DFT results

tetragonal C₁₆H₂₀Fe₄MoN₄O₂₀ (No. 121) by r²SCAN+rVV10 → electron mass (in the ab plane) 30 m_e, electron mass (along c) 15 m_e
triclinic F₁₂Sb₂Zn (No. 2) by r²SCAN+rVV10 → electron mass (at 12° from the normal to the ac plane) 0.62 m_e, electron mass (at 6° from a) 0.68 m_e, electron mass (at 8° from the normal to the ab plane) 0.76 m_e
tetragonal AgCs₅I₄ (No. 139) by r²SCAN+rVV10 → electron mass (in the ab plane) 0.35 m_e
Li4CrW2SbO12 (P1) by r²SCAN+U → electron mass (at 17° from the normal to the bc plane) 0.73 m_e, electron mass (at 7° from b) 0.82 m_e, electron mass (at 15° from c) 1.0 m_e
tetragonal ClLiO₂ (No. 138) by r²SCAN+rVV10 → electron mass (in the ab plane) 0.92 m_e, electron mass (along c) 2.8 m_e
triclinic AlI₄LiO₁₂ (No. 2) by r²SCAN+rVV10 → electron mass (at 13° from [111]) 0.90 m_e, electron mass (at 11° from [11−1]) 1.3 m_e, electron mass (at 20° from the normal to the bc plane) 2.2 m_e
rhombohedral F₆InP (No. 166) by r²SCAN → electron mass (in the ab plane) 0.91 m_e, electron mass (along c) 0.97 m_e
tetragonal AuInS₂ (No. 121) by r²SCAN+rVV10 → electron mass (in the ab plane) 0.77 m_e, electron mass (along c) 0.73 m_e
monoclinic BaGa₂S₆Sn (No. 15) by r²SCAN+rVV10 → electron mass (at 13° from a) 0.23 m_e, electron mass (at 13° from the normal to the ab plane) 0.38 m_e, electron mass (along b) 0.41 m_e
monoclinic C₁₁H₁₄ClNOS (No. 4) by r²SCAN+rVV10 → electron mass (at 3° from a) 1.8 m_e, electron mass (along b) 4.4 m_e, electron mass (at 3° from the normal to the ab plane) 12 m_e
trigonal Br₆LiReTl (No. 163) by r²SCAN+rVV10 → electron mass (in the ab plane) 4.9 m_e, electron mass (along c) 6.1 m_e
rhombohedral AuGeP (No. 160) by r²SCAN → electron mass (in the ab plane) 0.19 m_e, electron mass (along c) 0.17 m_e
orthorhombic C₇H₄N₂O₂ (No. 19) by r²SCAN+rVV10 → electron mass (along a) 1.8 m_e, electron mass (along b) 3.7 m_e
Mn3O4F2 (P-1) by r²SCAN+U → electron mass (at 11° from [101]) 1.2 m_e, electron mass (at 25° from [10−1]) 1.5 m_e, electron mass (at 18° from the normal to the ac plane) 2.5 m_e
monoclinic AsMnO₆Pd (No. 15) by r²SCAN+U → electron mass (at 22° from the normal to the bc plane) 0.79 m_e, electron mass (at 7° from [10−1]) 1.2 m_e, electron mass (along b) 8.9 m_e
CaMn(CO3)2 (R-3) by r²SCAN+U → electron mass (in the ab plane) 1.4 m_e, electron mass (along c) 3.0 m_e